Simulation summary

r²SCAN run on non-crystalline Ga-Zn oxide of metal composition Ga:Zn = 1:5, O atom (bonded to 4 Zn at 1.95 to 2.08 Å), defect-free, quenched sample 2 (remark: such values missed their lab check; a learned potential made the glass; the sign means little, as η is near 1) finished: quadrupole coupling C_Q of ¹⁷O = 2.73 MHz, field-gradient asymmetry η = 0.99